* titanium carbide (TiC) (Fm-3m), vacancy-assisted K migration, substitutional on the Ti site, paired with V_Ti: r²SCAN (remark: not checked against measurements) solute–vacancy binding energy (positive = attractive) 4.58 eV
* monoclinic gallium oxide, Li_Ga-Cl_O, charge +1, spin 1, on the Ga site with 4 O at a mean 1.84 Å and the O site with 3 Ga at a mean 1.91 Å, about Cs symmetry, nucleus: Cl with 1 Li at 2.24 Å and 2 Ga at 2.35 Å, part of the defect, 3.01 Å from the atom with the most spin: r2SCAN on HSE06 geometries (remark: the isotropic part lacks core polarization; in a test radical the isotropic part was over 25% off the all-electron value) ³⁵Cl isotropic hyperfine coupling constant 1.71 MHz, A_aniso(³⁵Cl) (A∥ = A_iso + 2A_aniso) 2.07 MHz
* (001)-oriented anatase TiO2 after surface hydroxylation (4.7 × 10¹⁴ terminal OH groups/cm²), surface Ti atom (bonded to 5 O, and to O of the adsorbate; 1.5 Å below the adsorbate-free surface's top heavy atom) beside adsorbed atomic O, θ = 0.78 nm⁻²: HSE06 ΔSCF on r2SCAN+rVV10 geometries (remark: the real surface's full reconstruction is left out; a bond of the surface opens; less sure for a transition metal in a compound) titanium 2p3/2 core-electron binding energy shift (ΔCEBE) from the same level in the substrate -0.47 eV
* gas-phase ligand exchange Ir(Me-amd)(CO)2 + Al(CH3)3 → Ir(CH3)(CO)2 + Al(Me-amd)(CH3)2, Me-amd: N,N'-dimethylacetamidinate: ωB97M-V//ωB97X-D3(BJ) (remark: not checked against measurements) reaction enthalpy ΔH_r (298 K) 28.0 kJ mol⁻¹, Δ_rG(100 °C, 1 bar) 25.5 kJ mol⁻¹, Δ_rG(200 °C, 1 bar) 23.9 kJ mol⁻¹, Δ_rG(300 °C, 1 bar) 22.0 kJ mol⁻¹, Δ_rG(400 °C, 1 bar) 20.0 kJ mol⁻¹
* hydroxylated bixbyite In2O3(111) surface with 3.4 bridging OH groups per nm², surface In atom (bonded to 5 O; 1.3 Å below the adsorbate-free surface's top heavy atom) beside the adsorbed product of the step O-H* + ZrCp(NMe2)3 → O-Zr(C5H5)(NMe2)2* + HNMe2, θ = 0.56 nm⁻²: r2SCAN ΔSCF on r2SCAN+rVV10 geometries (remark: its lab check passed, but had no case like this; the product may have lower forms) indium 3d5/2 core-electron binding energy shift (ΔCEBE) from the same level in the substrate 0.19 eV, In 3d5/2 XPS shift due to initial-state effects, measured from the substrate's own peak 0.26 eV, final-state contribution to the In 3d5/2 core-level shift relative to the substrate peak -0.07 eV
* 3C-silicon carbide (F-43m), Cu_C, defect charge +2, spin moment 1 μ_B, 1×10²⁰ defects per cm³, 300 K, BTE-RTA, phonon-electron scattering not included: HSE06 (partly with r2SCAN force constants) + T-matrix and Boltzmann transport (remark: the same calculation in r2SCAN missed its lab check on dopants that give free carriers; the defect's scattering is probably a little low; leaves out scattering by the defect's spin or reorientation; may not be converged in the phonon mesh; rough, as its electronic state depends on the k-points) phonon frequency f_50 at 50% of the accumulated κ_ph 3.0 THz, cutoff phonon mean free path for 50% accumulation of κ_lat 280 nm
* amorphous phase of In-Ga-Zn-O with 1:3:6 cation stoichiometry, Zn atom (bonded to 3 O; to 4 O without the defect; 2.23 Å from the defect) at an O vacancy (charge +2; the missing O was bonded to 1 Ga and 3 Zn; nearest metals Zn at 2.2 Å, Ga at 2.3 Å, Zn at 2.5 Å, Zn at 2.6 Å and Ga at 3.1 Å): r²SCAN (remark: not checked against measurements; a learned potential made the glass; includes a lasting rearrangement of the glass; without the cell's charged background, about 0.2 eV higher per unit of positive charge; with the core hole its sign may differ) Zn 1s BE shift (initial state only) vs. mean Zn BE of the defect-free film 0.95 eV, change in the atom's initial-state Zn 1s binding energy on introducing the defect 0.26 eV
* polar orthorhombic (Pca21) HfO2 with V on 12.5% of the cation sites and N on 6.25% of the anion sites, σ = 0, Hf28V4O60N4 SQS (one configuration), monodomain, direction 1 = longest axis, direction 3 = +P defined from the fluorite structure: LDA (remark: not checked against measurements) elastic stiffness C11 227 GPa, elastic stiffness C22 352 GPa, elastic stiffness C33 366 GPa, elastic stiffness C23 115 GPa, elastic stiffness C13 68 GPa, elastic stiffness C12 76 GPa
* Ge dangling bond (backed by three Si) with N in place of the Ge near the interface of SiO2 on relaxed Si0.75Ge0.25(001), distance from interface 2 into the Si0.75Ge0.25: 0.6 Å: HISS (remark: one site in one model; one charge is only metastable; the same calculation in HSE06 missed its lab check) E_t − E_v (0/-1), Si0.75Ge0.25 1.79 eV, E_t − E_v (0/-2), Si0.75Ge0.25 1.68 eV, E_t − E_v (-1/-2), Si0.75Ge0.25 1.57 eV
* hydroxylated monoclinic ZrO2(-111), with 4.5 bridging OH per nm², C atom (bonded to 3 H and C) of intact adsorbed BuNH2, coverage 0.75 per nm²: r2SCAN ΔSCF on r2SCAN+rVV10 geometries (remark: its lab check passed, but had no case like this; a bond of the surface opens) E_B(C 1s) (adsorbate-free surface E_vac = 0, calibrated to one experimental line) 289.47 eV
* O on N's site with added H near the interface of Al2O3 on Al0.25Ga0.75N(0001), 3.6 Å deep in Al0.25Ga0.75N, interface 1, Ga-face (0001) Al0.25Ga0.75N/Al2O3: HSE (remark: one site in one model; the passivant doesn't stay bonded at the defect; not checked against measurements) binding energy with respect to atomic H (positive = exothermic binding), q = +1 → +1 -0.60 eV
* bare amorphous InGaZnO4, reaction Si2Cl6 → SiCl3* + SiCl3* (dissociative adsorption; SiCl3 = trichlorosilyl), 1.16 nm² cell: r2SCAN+rVV10 (remark: one patch of a glass that a learned potential made) ZPE correction to the activation energy relative to the adsorbed state -0.02 eV, change in zero-point energy from the separated reactants to the transition state 0.02 eV, change in zero-point energy upon adsorption, before any reaction 0.03 eV, zero-point-energy change from the separated reactants to the product 0.03 eV
* reaction WH2Cp2* → WHCp2* + H* on W(110): optB88-vdW//rev-vdW-DF2 (remark: the same calculation in rev-vdW-DF2 missed its lab check; an adsorbate's ring lies on the surface, and has nearly left its metal; it probably has a faster way to split) activation energy from the adsorbed reactant 0.30 eV
* Zr-O bond breaking by HCl(aq) in ZrO2 modeled as a Zr(OH)F2-OZr(OH)3 cluster, pathway via initial coordination of the entering group to the metal, an alternative to the lowest one located, 3 additional explicit waters, preassembled etchant at 1 mol/L: r2SCAN-D4/SMD//B3LYP-D4 (remark: this method missed its lab check; the metal has fewer neighbors than in many solids, so may react far more easily than its film; the metal may hold too few waters; ωB97M-V's barriers on metals are below measured ones; forms with a further bridge, which can be much lower, were left out) free energy of activation ΔG_act (25 °C, max. rise from reactants or any prior minimum) 59.0 kJ mol⁻¹
* Y-substituted ZnO in the zinc blende structure, 8.33% of cation sites, charge-balanced by empty cation sites (4.17% of cation sites), zero external stress, random alloy modelled by one Zn42Y4O48 SQS: r2SCAN+rVV10 (remark: not checked against measurements) E − E_wz 7.4 meV per formula unit
* amorphous indium zinc oxide with an atomic In:Zn ratio of 2:1, In atom (bonded to 5 O at 2.12 to 2.15 Å), pristine, quenched model 5: LAK on r2SCAN geometries (remark: such values missed their lab check, which had only other elements; a learned potential made the glass) nuclear quadrupole interaction constant C_Q(¹¹⁵In) 143 MHz